DFT results

Q: What does ωB97M-V//r²SCAN+rVV10 give for SnCl4 adsorbate on the (101) surface of α-cristobalite SiO2 bearing 2.4 Me3SiO– and 2.4 OH groups per nm² (coverage 0.61 per nm², intact) (remark: not checked against measurements; distant slab atoms move, so it may depend on the cell's size; one of several forms of this termination)?
A: The adsorption energy (negative if bound) is -0.71 eV.

Task: estimate the hybrid DFT (HSE06) result for an undercoordinated Si atom with three Si neighbours near the interface of a ZrO2/SiO2 stack on Si(001) (0.6 Å into the Si from interface 1, the upper (001) face of Si against SiO2) (remark: one site in one model; this method failed its lab check).
Answer: vertical level above valence band of Si (charge +1 to 0) 0.33 eV, relaxation energy after the vertical transition (charge +1 to 0) 0.33 eV and mass-weighted displacement ΔQ between the charge states (+1/0) 3.2 amu^½ Å

Q: What does DFT (r2SCAN) give for a Zn atom (bonded to 4 O; to 5 O without the defect; 1.91 Å from the defect) at an O vacancy (charge +2; the missing O was bonded to 1 In, 1 Ga and 2 Zn; nearest metals Zn at 1.9 Å, Ga at 2.1 Å, Zn at 2.5 Å, In at 3.0 Å and Ga at 3.1 Å) in amorphous InGaZnO4 (a-InGaZnO4) (remark: such values missed their lab check; a learned potential made the glass)?
A: The quadrupole coupling C_Q of ⁶⁷Zn is 30.6 MHz and the field-gradient asymmetry η is 0.16.

Task: estimate the r²SCAN+rVV10 result for polar orthorhombic (Pca21) HfO2 with Al on 12.5% of the cation sites and compensating vacancies on 3.12% of the O sites ((111) film at -2% biaxial strain, one quasi-random Hf28Al4O62 cell) (remark: a more distorted form of the stress-free polar phase is lower).
Answer: mean Born effective charge of Al 3.31 e, mean Born effective charge of Hf 5.10 e and mean Born effective charge of O -2.52 e

Q: What does DFT (r2SCAN) give for an O atom (bonded to 1 Ga and 3 Zn; 3.82 Å from the defect) at an O vacancy holding two H (charge +2; as one H on metal and a hydroxyl; the missing O was bonded to 1 In, 1 Ga and 1 Zn; nearest metals Ga at 1.8 Å, Zn at 2.1 Å, In at 2.1 Å, Ga at 3.0 Å and Zn at 3.6 Å) in a-InGaZnO (In:Ga:Zn = 2:1:1) (remark: such values missed their lab check; a learned potential made the glass; includes a lasting rearrangement of the glass)?
A: The quadrupole coupling C_Q of ¹⁷O is 3.46 MHz and the field-gradient asymmetry η is 0.42.

Q: What does transition-state theory with Eckart tunneling on ωB97M-V//ωB97X-D3(BJ) give for the gas-phase reaction Hf(N(CH3)2)3Cp + SiH(NH2)3 → HfH(N(CH3)2)2Cp + Si(NH2)3(N(CH3)2) (second reactant: a molecular model of a hydride on nitride; surface modeled: silicon nitride) (remark: not checked against measurements)?
A: The log10 of the reaction probability per collision (100 °C, high-pressure limit) is -11.9, the log10 of the reaction probability per collision (200 °C, high-pressure limit) is -11.2, the log10 of the reaction probability per collision (300 °C, high-pressure limit) is -10.8 and the log10 of the reaction probability per collision (400 °C, high-pressure limit) is -10.4.

Task: estimate the PBEsol + Landauer transport result for the face-centred cubic Rh(111) / B / face-centred cubic Rh(111) stack with B at 7.1 × 10¹⁴ cm⁻² (listed from the bottom up, close-packed rows parallel, the two leads twinned) (remark: the same calculation in r2SCAN missed its lab check on sharp joins of pure metals; an idealized interface).
Answer: specific resistance 0.566 fΩ m², mean electron reflection probability 55.1 % and Landauer conductance per area 0.9732 ×10¹⁵ S/m²

Task: estimate the ωB97M-V/SMD//B3LYP-D4 result for the Si-Si bond-breaking attack of HF2⁻(aq) on the Si(SiH3)(OH)2-SiH3 cluster model of silicon (3 further explicit waters, etchant at 1 mol/L, associative path) (remark: this method missed its lab check).
Answer: electronic energy of the product complex relative to the separated reactants -169.1 kJ/mol